DFT results

* La2SiO4Se in Pbcm, Zr on La's site, site 4d at 0.38 0.54 0.25: r2SCAN with HSE06 band edges (3−/2−) level relative to the valence band maximum 3.39 eV, (3−/2−) level's depth below the conduction band minimum 0.37 eV
* Al4GeO8 in C2/m, Cl_O defect, site multiplicity 4, Wyckoff letter i, coordinates 0.44, 0, 0.08: hybrid DFT (HSE06) (remark: further charges may be stable) (−/+) level relative to the valence band maximum 4.92 eV, (−/+) level's depth below the conduction band minimum 1.03 eV
* HfZr3O8 in P1, V_Hf defect: r2SCAN with HSE06 band edges (remark: further charges may be stable) (+/2+) level relative to the valence band maximum 0.55 eV, (+/2+) level's depth below the conduction band minimum 4.99 eV, (0/+) level relative to the valence band maximum 0.96 eV, (0/+) level's depth below the conduction band minimum 4.58 eV, (−/0) level relative to the valence band maximum 1.54 eV, (−/0) level's depth below the conduction band minimum 4.00 eV
* Rb2Hg2SnTe4 in C2/m, Nd_Hg defect: hybrid DFT (HSE06) (remark: 4f levels left out) (0/+) level relative to the valence band maximum 0.75 eV, (0/+) level's depth below the conduction band minimum 0.00 eV